Simulation summary

## monoclinic Al2Se2BrCl (space group Cm)
r2SCAN+rVV10 results
hole eff. mass (13° from bc-plane normal): 1.2 m₀
hole mass along the b-axis: 2.2 m₀
effective mass of holes at 13° to the c-axis: 2.5 m₀

## scheelite-type LiErF4
r2SCAN shifted to the HSE06 gap results
remark: 4f levels left out
optical absorption edge at 1 μm⁻¹ (direct transitions only): 10.33 eV
theoretical absorption edge offset above E_g: 0.04 eV
optical absorption edge at 10 μm⁻¹ (direct transitions only): 10.90 eV
direct contribution to the absorption coefficient at 589 nm: 0.00 per μm
maximum theoretical PV efficiency for a 0.5-micrometer-thick absorber (direct absorption only): 0.0 %

## Ca5MgIn6 (space group Immm)
DFT-r2SCAN results
N(E_F): 0.33 per eV per atom

## Eu3Zn2Sb3O14 (space group R-3m)
DFT-r2SCAN results
heat of formation: -2.22 eV per atom

## hexagonal SmMgGa intermetallic (space group P-62m)
DFT-r2SCAN results
heat of formation: -0.58 eV per atom

## tetragonal La2PdO2 (lanthanum palladium oxide) (space group I4/mmm)
DFT-r2SCAN results
conduction-band effective mass parallel to the ab plane: 0.44 m₀
electron m* (∥ c): 10 m₀

## Sr2SnF8 (space group C2/m)
DFT-r2SCAN results
elastic constant C11: 123 GPa
elastic constant C12: 16.0 GPa
elastic constant C13: 55.4 GPa
elastic constant C22: 115 GPa
elastic constant C23: 28.3 GPa
elastic constant C33: 109 GPa

## monoclinic Rb3Pm2SmO6 (rubidium promethium samarium oxide) (space group C2/m)
DFT-r2SCAN results
atomic volume: 18.4 Å3/atom

## trigonal Fr2KAt3 (space group P-3m1)
r2SCAN+rVV10 results
electron effective mass for density of states calculations: 0.27 m₀
CB effective density of states at room temperature: 3.6e+18 per cm³
CB1–CB2 separation: 1.35 eV
hole effective mass: 3.3 m₀
m_dh*: 4.3 m₀
N_v at room temperature: 2.3e+20 per cm³

## triclinic CoV3O8 (cobalt vanadium oxide) (space group P1)
r2SCAN+U results
average Bader volume per Co atom: 11.9 Å3
average Bader volume per V atom: 8.1 Å3
average Bader volume per O atom: 19.1 Å3

## La2Rh3AgAs4 (space group P-4m2)
DFT-r2SCAN results
N(E_F): 0.47 per eV per atom

## orthorhombic Zr2Zn3Al intermetallic (space group Fmmm)
DFT-r2SCAN results
L*: 74
CIELAB a*: 0.00
b* (CIELAB color): 7
C*: 7